Simulation summary

NH₃ on F/Ir(111) at an F precoverage of 13.6 atoms/nm², lateral cell area: 1.03 nm² / RPBE//rev-vdW-DF2 (remark: the same calculation in rev-vdW-DF2 missed its lab check on clean surfaces) / adsorption energy E_ads (negative = bound) -2.16 eV / change in E_ads with respect to the pristine surface (positive = less strongly bound) -1.43 eV
gaseous Al(acac), name: (acetylacetonato)aluminium / ωB97M-V//ωB97X-D3(BJ) / C 2p AO contribution to the excess-electron MO (optimized anion) 64 % / O 2p AO contribution to the excess-electron MO (optimized anion) 22 % / H 1s AO contribution to the excess-electron MO (optimized anion) 9 % / proportion of the additional electron's orbital in the relaxed negative ion not described by the free atoms' occupied shells 5 % / RMS radius of the excess-electron orbital in the relaxed anion 2.0 Å
a-Ga₂O₃, O atom (bonded to 4 Ga; 2.47 Å from the defect) at interstitial H (charge -1; as H on metal; nearest metals Ga at 1.6 Å, Ga at 2.8 Å, Ga at 2.9 Å, Ga at 3.0 Å and Ga at 3.2 Å) / r²SCAN (remark: not checked against measurements; a learned potential made the glass; usually not the lowest form at this charge; without the cell's charged background, about 0.2 eV higher per unit of positive charge; with the core hole its sign may differ) / O 1s BE shift (initial state only) vs. mean O BE of the defect-free film 0.17 eV / initial-state O 1s core-level binding energy shift relative to the same atom in the defect-free structure -0.63 eV
amorphous InGaZnO4, O atom (bonded to 1 In, 1 Ga and 1 Zn; 2.74 Å from the defect) at interstitial H (charge -1; as H on metal; nearest metals In at 1.8 Å, Zn at 2.0 Å, In at 2.2 Å, In at 2.7 Å and Zn at 2.8 Å) / r²SCAN (remark: not checked against measurements; a learned potential made the glass; usually not the lowest form at this charge; without the cell's charged background, about 0.2 eV higher per unit of positive charge; with the core hole its sign may differ) / O 1s BE shift (initial state only) vs. mean O BE of the defect-free film -0.05 eV / initial-state O 1s core-level binding energy shift relative to the same atom in the defect-free structure -0.15 eV
bare monoclinic HfO2(-111), F atom (in F5Mo; bonded to Mo, and to Hf of the surface; one of 2 alike) of reacted MoF6 (split into F5Mo (on Hf and O) and F (on Hf)), coverage 0.76 per nm² / r2SCAN on r2SCAN+rVV10 geometries (remark: other products may be lower) / net Bader charge of the fluorine atom in the ground state -0.68 e / q_Bader(F) with the core hole (hole charge included) 0.00 e / ΔN_Bader of the adsorbate (core-hole state minus ground state, overestimates charge transfer) 0.25 / max–min spread in initial-state F 1s chemical shifts among like atoms 0.31 eV
gaseous GeH2FCl, name: chlorofluorogermane / ωB97M-V//ωB97X-D3(BJ) / Ge 4p AO contribution to the excess-electron MO (optimized anion) 45 % / Ge 4s AO contribution to the excess-electron MO (optimized anion) 19 % / Cl 3p AO contribution to the excess-electron MO (optimized anion) 18 % / F 2p AO contribution to the excess-electron MO (optimized anion) 9 % / H 1s AO contribution to the excess-electron MO (optimized anion) 6 % / RMS radius of the excess-electron orbital in the relaxed anion 1.9 Å
lanthanum-doped wurtzite GaN (33.3% of cation sites), (0001) film, biaxial strain ε = +2%, one quasi-random cation arrangement in a Ga₃₂La₁₆N₄₈ cell / LDA (remark: not checked against measurements) / longitudinal wave velocity along the c axis at constant electric displacement 5.61 km s⁻¹
reaction Ru(EtCp)(dmpd)(g) + 22/3 H2(g) → Ru(s) + 16/3 C2H4(g) + 10/3 CH4(g), dmpd: 2,4-dimethylpentadienyl / RPBE//rev-vdW-DF2 (remark: this method missed its lab check, putting depositions too far uphill) / electronic energy of reaction -3.20 eV / reaction Gibbs energy at 200 °C with all gaseous species at partial pressures of 1 bar -3.71 eV / reaction Gibbs energy at 300 °C with all gaseous species at partial pressures of 1 bar -3.99 eV / reaction Gibbs energy at 400 °C with all gaseous species at partial pressures of 1 bar -4.23 eV
the asymmetric 27.8° grain boundary (2 -8 7)/(-10 4 1) (Σ13) in bcc Mo / r2SCAN + Landauer transport (remark: this method missed its lab check) / ASR (area-specific resistance) 0.951 fΩ m² / R̄ (incident from (2 8̄ 7) grain) 52.3 % / R̄ (incident from (1̄0 4 1) grain) 53.9 % / areal Landauer conductance 0.5588 ×10¹⁵ S/m²
amorphous Al2O3 with 7.2 OH per nm², Mo(C6H6)2 adsorbed on a full inhibitor layer of bis(dimethylamino)dimethylsilane (bound by SiMe2(NMe2)2 + H* → SiC4H12N* + C2H7N; 1.8 per nm²), 1.11 nm² cell / transition-state theory on optB88-vdW//r2SCAN+rVV10 (remark: not checked against measurements; a structure isn't fully relaxed; one patch of a glass that a learned potential made; the slab has a lower form; with estimated vibrations) / E_a(molecular desorption, 250 °C) in the Arrhenius rate law 0.69 eV / decadic logarithm of the molecular desorption rate constant in s⁻¹ at 150 °C 8.2 / decadic logarithm of the molecular desorption rate constant in s⁻¹ at 250 °C 9.8 / decadic logarithm of the molecular desorption rate constant in s⁻¹ at 350 °C 10.8
bare CoSi2(111), ending in a Si-Co-Si trilayer, surface Co atom (bonded to 7 Si, and to Si of the adsorbate; 0.5 Å below the adsorbate-free surface's top heavy atom) beside intact adsorbed SiCl2, coverage 0.91 per nm² / r2SCAN+rVV10 / shortest Co–Si bond 2.25 Å / maximum bond distance r_max(Co–Si) 2.45 Å / cobalt–silicon bond distance to the adsorbate 2.19 Å
the gas-phase dissociation RuCpCl(CO)⁺ → RuCl(CO) + Cp⁺ / ωB97M-V//ωB97X-D3(BJ) (remark: not checked against measurements; a ground state's spin is unsure) / dissociation energy D_0 4.50 eV
elementary step CH₃CHCH₂N(CH₃)CH₃* → CH₃CCH₂N(CH₃)CH₃* + H* at the Ni/Si-terminated (111) surface of NiSi / RPBE//rev-vdW-DF2 / activation barrier relative to the adsorbed reactant 1.44 eV
antipolar orthorhombic (Pbca) ZrO2 with Ce on 6.25% of the cation sites, stress-free, one quasi-random Zr30Ce2O64 cell / r2SCAN+rVV10 (remark: not checked against measurements) / energy relative to the polar o-phase (Pca2_1) -9.7 meV per formula unit
bare wurtzite ZnO(10-10), surface O atom (bonded to 3 Zn, and to Hf of the adsorbate; 1.0 Å below the adsorbate-free surface's top heavy atom; one of 2 alike) beside the adsorbed product of the step HfCl3* → HfCl2* + Cl* (earlier: HfCl4 dissociates at its bond to Cl), coverage 0.75 per nm² / r2SCAN on r2SCAN+rVV10 geometries (remark: the product may have lower forms) / net Bader charge of the oxygen atom in the ground state -1.29 e / q_Bader(O) with the core hole (hole charge included) -0.81 e
amorphous SiO₂ surface bearing 4.1 OH groups per nm², tris(acetylacetonato)ruthenium adsorbed on a full inhibitor layer of acetic acid (bound by AcOH + OH* → C2H3O2* + H2O; 3.4 per nm²), less one molecule per cell,, surface cell area 1.45 nm², p = 10 Pa / transition-state theory on rev-vdW-DF2//r2SCAN+rVV10 (remark: not checked against measurements; crowded by its periodic images; one patch of a glass that a learned potential made; the slab has a lower form; with estimated vibrations) / log10 θ_eq of the intact molecule at 250 °C, neglecting reactions -6.4
gas-phase dissociation Zn(allyl)Cl⁺ → Zn(allyl) + Cl⁺ / ωB97M-V//ωB97X-D3(BJ) (remark: not checked against measurements) / dissociation energy D_0 9.00 eV
sphalerite zinc(II) selenide, interstitial As (Asᵢ) / r²SCAN / QTAIM charge of the As atom with the defect in the +2 charge state 0.31 e / QTAIM charge of the As atom with the defect in the +1 charge state 0.10 e / QTAIM charge of the As atom with the defect in the 0 charge state -0.27 e / QTAIM charge of the As atom with the defect in the -1 charge state -0.49 e
BO(a) → B(a) + O(a) on the Si-terminated (111) face of the C54 polymorph of TiSi₂ / rev-vdW-DF2 (remark: not checked against measurements; the surface itself rearranges) / reaction energy at infinite separation of the adsorbed species -0.36 eV
single Rh atom on freestanding pristine monolayer 1H-NbS₂, at the saddle point for penetration through the sheet / rev-vdW-DF2 / sheet deformation energy 3.65 eV
the reaction CCCCC* → CCCC* + C* on Al/Sc-terminated Al3Sc(111) / rev-vdW-DF2 (remark: not checked against measurements; an adsorbed atom has sunk below the surface) / reaction energy at infinite separation of the adsorbed species -0.13 eV
wurtzite aluminum nitride (space group P6₃mc), H–Y defect pair (Hᵢ–Y_Al), minimum-energy configuration at every charge state / HSE (remark: not checked against measurements) / transition level ε(+1/−1) measured from the VBM 3.39 eV / pressure coefficient of the (+1/-1) transition level relative to the valence band maximum 7 meV/GPa / pressure dependence of the (+1/-1) level depth below E_C, d(E_C − E_T)/dP 37 meV/GPa
the aqueous cleavage of the Si-N bond of Si(NH2)F2-NHSiH3 (a cluster model of silicon nitride) by HF, 3 further explicit waters, etchant at 1 mol/L, associative path / DLPNO-CCSD(T)/CBS//B3LYP-D4 plus ωB97M-V/SMD solvation (remark: this method missed its lab check) / G(INT3, adduct) − G(separated reactants) at 25 °C -77.7 kJ/mol / Gibbs free energy of the fourth transition state (Si-N bond cleavage) relative to the separated reactants at 25 °C -50.0 kJ/mol / relative Gibbs energy of the post-reaction complex (25 °C, separated reactants as zero) -73.7 kJ/mol
gaseous GeMe2Cl2⁺, doublet, cation of: dichlorodimethylgermane / ωB97X-D3(BJ) / Cl-Ge-Cl bond angle 113 deg